Q: What does DFT-HSE06 give for a regular Al-O bond near the interface of Al2O3 on As-terminated In0.5Ga0.5As(001) (1.0 Å into the amorphous Al2O3 from interface 1, the upper As-terminated (001) face of In0.5Ga0.5As against Al2O3, total charge 0, reaction: Al-O + NH3 → Al-NH2 + H-O) (remark: one path at one site in one model; the bonds that change differ from those named; an end point may not be fully relaxed; not checked against measurements)?
A: The energy of the initial state relative to the neutral site alone and NH3 in the gas is -0.35 eV and the energy of the transition state relative to the neutral site alone and NH3 in the gas is 2.50 eV.